{"formula": "Si₂N₂O in the amorphous state", "case": "reaction Si-N + H2 → Si-H + H-N of one molecule with one Si-N bond, at one 1.75 Å bond picked as typical, with the attacked Si bonded to 1 O and 3 N, and the leaving N to 3 Si at angles of 119° and 132° to the bond, with the molecule beside it, before it reacts", "xc": "r2SCAN+rVV10", "remark": "a learned potential made the glass", "r(Si_attacked–N_leaving) [Å]": 1.75, "Si···H separation of the attacked centre and the guest molecule's attacking atom [Å]": 3.35, "H–H separation between the attacking and transferring atoms of the molecule [Å]": 0.74, "distance between the leaving-group nitrogen and the transferring hydrogen [Å]": 3.64}